compound & space group & case & method & remark & result \\
\hline
wolframite-type NbInO₄ & - & Tl replacing In, sublattice concentration 1/4 & HSE06 hybrid DFT & doubtful: it includes the strain energy of another functional's geometry & substitution energy 2.79 eV \\
Rh₇Ti & Fm3̄m & neutral Rh antisite on the Ti site, 32 atoms per supercell & r2SCAN meta-GGA & - & mean radial displacement of the defect's first coordination shell (positive outward) 0.000 Å; maximum host-atom displacement 0.006 Å \\
AlCuSSe & I2₁2₁2₁ & - & HSE06 hybrid DFT & - & calculated largest gap near EF 2.632 eV; calculated energy gap between occupied and unoccupied states 2.632 eV \\
Bi₃ScSe₆ & P2₁/m & - & r2SCAN meta-GGA & - & wavenumber of the lowest-lying optical phonon at the Brillouin zone centre (negative if imaginary) 13.67 cm^-1 \\
CuCsF₃(101) surface & P4/mbm & 11.7 Å thick film & DFT (PBEsol) & - & net magnetic moment μ 0.03 μ_B/atom \\
Y3PSbAs & C2/m & - & BEEF-vdW & - & density of electronic states g(E) within roughly 0.4 eV on either side of the Fermi level 0.149 states/eV per atom \\
ZnCd2Hg2Se2Te3 & Cm & - & DFT (PBEsol) & - & atomic volume 30.6 A^3/atom \\
TiAlCuS₄ & Imma & neutral Ti antisite on the Al site, 28-atom supercell, elemental reference states & PET-OMAD-S (machine-learned potential) & - & defect formation energy -1.25 eV \\